{"compound": "orthorhombic Cr2PBr2I", "space_group": "Pmm2", "system": "non-spin-polarized", "method": "LDA", "calculated energy band gap [eV]": 0.0}
{"compound": "hexagonal Mo3WS8", "space_group": "P-6m2", "method": "r2SCAN", "remark": "doubtful: it includes the strain energy of another functional's geometry", "formation energy from the elements [eV/atom]": -1.0}
{"compound": "orthorhombic BaCaZr2O6", "space_group": "Imm2", "method": "MACE-MPA-0 (machine-learned potential)", "mean atomic volume [Å3/atom]": 14}
{"compound": "tetragonal Ba2SnPbO6", "space_group": "P4/mmm", "method": "PBE+D3(BJ)", "remark": "doubtful", "density of states N(E) averaged over approximately E_F ± 0.2 eV [states/eV per atom]": 0.038}
{"compound": "tetragonal Ba2ZrTiO6", "space_group": "P4/mmm", "method": "r2SCAN", "remark": "doubtful: it includes the strain energy of another functional's geometry", "formation energy from the elements [eV/atom]": -3.5}
{"compound": "orthorhombic LaTaO4", "space_group": "Cmc21", "system": "biaxially strained by +1.5% in the (001) plane, cell otherwise fixed", "method": "LDA", "average nearest-neighbor distance ⟨d_NN⟩ [Å]": 2.019, "minimum distance from La to its nearest neighbors [Å]": 2.357, "longest La–X distance (X = first-shell neighbor) [Å]": 2.975}
{"compound": "rock-salt SnSb", "space_group": "Fm-3m", "method": "PBEsol", "density of states N(E) averaged over approximately E_F ± 0.2 eV [states/eV per atom]": 0.454, "mean carrier speed at the Fermi energy [10⁵ m/s]": 13.33}
{"compound": "stishovite (SiO2)", "method": "PBE", "remark": "doubtful: it includes the strain energy of another functional's geometry", "formation energy from the elements [eV/atom]": -2.5, "expt.": "formation enthalpy -874.4 kJ/mol (stishovite, 298 K)"}
{"compound": "monoclinic Rh2NiCu", "space_group": "Cm", "system": "-1.5% uniaxial deformation along [100]", "method": "LDA", "longest Cu–X distance (X = first-shell neighbor) [Å]": 2.640, "average strain perpendicular to the loading direction [%]": 0.614}
{"compound": "gamma-ZrH", "method": "WC", "density of states N(E) averaged over approximately E_F ± 0.2 eV [states/eV per atom]": 0.548, "mean carrier speed at the Fermi energy [10⁵ m/s]": 3.511}
{"compound": "hcp Cu", "system": "(11-20) plane strained biaxially by +3%", "method": "GFN1-xTB (tight binding)", "remark": "without LO-TO splitting", "highest Γ-point phonon frequency [cm⁻¹]": 120}
{"compound": "tetragonal BaSrCa2Ti4O12", "space_group": "I4/mmm", "system": "(001) plane strained biaxially by +2%", "method": "r2SCAN", "strain-induced change in total energy [meV/atom]": 10.96, "average in-plane stress (tensile positive) [GPa]": 7.101}
{"compound": "orthorhombic Sc3AlN4", "space_group": "Cmmm", "system": "+2% uniaxial deformation along [001]", "method": "r2SCAN", "mean atomic volume [Å3/atom]": 11}
{"compound": "orthorhombic NbWB2", "space_group": "Amm2", "method": "PBE", "density of states N(E) averaged over approximately E_F ± 0.2 eV [states/eV per atom]": 0.363, "mean carrier speed at the Fermi energy [10⁵ m/s]": 6.033}
{"compound": "orthorhombic GeSi7", "space_group": "Amm2", "system": "3 GPa", "method": "GFN1-xTB (tight binding)", "mean atomic volume [Å3/atom]": 22}
{"compound": "tetragonal Pb2NiN2", "space_group": "I4/mmm", "method": "r2SCAN", "density of states N(E) averaged over approximately E_F ± 0.2 eV [states/eV per atom]": 0.676}
{"compound": "CdZn2Se3", "space_group": "P3m1", "method": "r2SCAN", "mean atomic volume [Å3/atom]": 25}
{"compound": "tetragonal PtCoAl2", "space_group": "P4/mmm", "method": "PBEsol", "bulk elastic modulus [GPa]": 194}
{"compound": "hexagonal AlBN2", "space_group": "P-6m2", "method": "rev-vdW-DF2", "ρ [g/cm3]": 2.211, "average nearest-neighbor distance ⟨d_NN⟩ [Å]": 1.660, "a [Å]": 2.875, "cell parameter along the c axis [Å]": 6.905, "⟨d⟩ from the Al site to its 3 NNs [Å]": 1.660}
{"compound": "Ba5SnO6", "system": "sheet", "method": "PBE", "electron effective mass m* [m_0]": 1.06}
{"compound": "alpha-SnSe", "system": "+1.5% uniaxial deformation along [100]", "method": "rev-vdW-DF2", "remark": "doubtful: the k-points may have missed a band edge, or a crossing of bands", "calculated energy band gap [eV]": 0.5, "expt.": "unstrained SnSe (orthorhombic, Pnma): band gap 0.9 eV"}
{"compound": "monoclinic Sn2GeSi", "space_group": "Pm", "method": "SevenNet-0 (machine-learned potential)", "Hill shear modulus [GPa]": 14.71, "E_Hill [GPa]": 40.00}
{"compound": "Sn2SiGeSe8", "space_group": "P-1", "system": "at 1 GPa", "method": "PBEsol", "a [Å]": 6.367, "cell length b [Å]": 6.420, "cell parameter along the c axis [Å]": 7.056, "ρ [g/cm3]": 5.614, "average nearest-neighbor distance ⟨d_NN⟩ [Å]": 2.517, "minimum distance from Se to its nearest neighbors [Å]": 2.361}
{"compound": "ScGa4AlN6", "space_group": "Cm", "method": "PBE", "remark": "without LO-TO splitting", "highest Γ-point phonon frequency [cm⁻¹]": 659}